DFT (r2SCAN) gives YNi$_7$Al$_4$ [Pm] a calculated density of 6.443 g/cc, an average nearest-neighbor distance ⟨d$_{NN}$⟩ of 2.407 Å, an a of 4.916 Å, a cell length b of 3.840 Å, a lattice constant c of 8.410 Å and a conventional-cell β of 99.41 deg.

DFT (r2SCAN) gives PbCdS2 [I-42d] a calculated density of 5.860 g/cc, an average nearest-neighbor distance ⟨d$_{NN}$⟩ of 2.632 Å, an a of 6.960 Å, a lattice constant c of 8.979 Å and an average Cd-site bond length (4 nearest neighbors) of 2.552 Å.

DFT (r2SCAN) gives Mg$_4$S$_2$SeTe [P4/mmm] a calculated density of 3.706 g/cc, an average nearest-neighbor distance ⟨d$_{NN}$⟩ of 2.651 Å, an a of 3.889 Å, a lattice constant c of 10.90 Å and an average Mg-site bond length (6 nearest neighbors) of 2.742 Å.

DFT (r2SCAN) gives CuInSe2 [Ima2] (C2 order) a calculated density of 5.684 g/cc, an average nearest-neighbor distance ⟨d$_{NN}$⟩ of 2.459 Å, an a of 8.209 Å, a cell length b of 8.220 Å and a lattice constant c of 11.65 Å. As measured, CuInSe2 (chalcopyrite, I-42d) has a density of 5.77 g/cm³.

r2SCAN+D3(BJ) predicts that C$_{12}$H$_4$N$_2$O$_2$ [P$\bar{1}$] has a calculated density of 1.595 g/cc, an average nearest-neighbor distance ⟨d$_{NN}$⟩ of 1.202 Å, an a of 3.679 Å, a cell length b of 7.356 Å, a lattice constant c of 16.33 Å and an average O-site bond length (2 nearest neighbors) of 1.360 Å.

DFT (r2SCAN) gives La$_2$PdPtIn$_2$N$_2$ [P2$_1$/m] a calculated density of 8.810 g/cc, an average nearest-neighbor distance ⟨d$_{NN}$⟩ of 2.363 Å, an a of 7.872 Å, a cell length b of 3.938 Å, a lattice constant c of 10.18 Å and a conventional-cell β of 90.10 deg.

DFT (r2SCAN) gives V$_5$Se$_4$ [I4/m] a calculated density of 6.597 g/cc, an average nearest-neighbor distance ⟨d$_{NN}$⟩ of 2.485 Å, an a of 9.273 Å, a lattice constant c of 3.341 Å and a V-site bond distance averaged over the first neighbor shell of 2.643 Å.

DFT (r2SCAN) predicts that Ru$_2$RhNi$_2$Ga$_5$ [R$\bar{3}$m] has a calculated density of 9.882 g/cc, an average nearest-neighbor distance ⟨d$_{NN}$⟩ of 2.517 Å, an a of 4.177 Å, a lattice constant c of 25.72 Å and a Ga-site bond distance averaged over the first neighbor shell of 2.716 Å.